Simulation summary

When Pb3ZnS4 [P4/mmm] is calculated with PET-OMat-S (machine-learned potential), the bulk modulus is 45 GPa.
When Mo6N [P-31m] is calculated with GGA-PBEsol, the bulk modulus is 281 GPa.